| Formula | Space group | System | Theory | Result |
|---|---|---|---|---|
| UThCs2Te6 | Fm-3m | - | r2SCAN+rVV10 | density 5.82 g/cm³; energy above competing phases 120 meV/atom; cohesive energy 4.01 eV/atom; states at Fermi level 0.37 per eV per atom |
| ZnRhSm2 | Fm-3m | - | PBE | density 8.59 g/cm³; energy above competing phases 50 meV/atom; states at Fermi level 0.64 per eV per atom |
| PdNiTl2F6 | P4/mmm | - | r2SCAN+U | density 7.70 g/cm³; energy above competing phases 9 meV/atom |
| IrU5Sb3 | P63/mcm | - | PBE | density 13.02 g/cm³; energy above competing phases 29 meV/atom; cohesive energy 5.45 eV/atom; states at Fermi level 2.86 per eV per atom |
| FeB2O4 | P21/c | - | r2SCAN+U | density 4.14 g/cm³; energy above competing phases 30 meV/atom |
| GaCuBr4 | I-4 | - | r2SCAN+rVV10 | density 4.50 g/cm³; energy above competing phases -28 meV/atom; cohesive energy 2.94 eV/atom |
| PbThB2O6 | R-3 | - | r2SCAN | density 6.57 g/cm³; energy above competing phases 65 meV/atom; cohesive energy 6.60 eV/atom |
| Rb2SnO2F2 | I4/mmm | - | r2SCAN+rVV10 | density 5.16 g/cm³; energy above competing phases 71 meV/atom; cohesive energy 4.23 eV/atom |
| Fe2GeO4F | C2/c | - | r2SCAN+U | density 4.43 g/cm³; energy above competing phases 69 meV/atom |
| Ta2CeCaO8 | P2 | no spin | r2SCAN | density 7.33 g/cm³; cohesive energy 7.09 eV/atom |
| AuCa2N | Cmcm | - | r2SCAN | density 6.15 g/cm³; energy above competing phases -39 meV/atom; cohesive energy 4.01 eV/atom; states at Fermi level 0.08 per eV per atom |
| FeCsO2 | Immm | - | r2SCAN+U | density 4.30 g/cm³; energy above competing phases 144 meV/atom |